DFT (r2SCAN+U) gives MnHgCu₃SbO₆ (C2, No. 5) (start: r²SCAN+U) a band gap of the r2SCAN+U starting point for G0W0 of 0.34 eV.